Calculated properties

- As₂Ta (C2/m, #12): r2SCAN bulk modulus 144 GPa
- KSrSb (F-43m): r2SCAN bulk modulus 23 GPa
- ordered GaSb₀.₅P₀.₅ (I4̄2d, #122): r2SCAN bulk modulus 68 GPa
- B₆F₆N₆NiTi (P312, #149): r2SCAN bulk modulus 81 GPa
- MnO₄Ru₈Ti₃Zr₁₂ (R3̄m, #166): r2SCAN bulk modulus 193 GPa
- GePd₆Sn₂ (Pnma, #62): r2SCAN bulk modulus 143 GPa
- AsCsMn (P4/nmm, #129): r2SCAN+rVV10 bulk modulus 25 GPa
- orthorhombic BiCrO₃: r2SCAN+U bulk modulus 191 GPa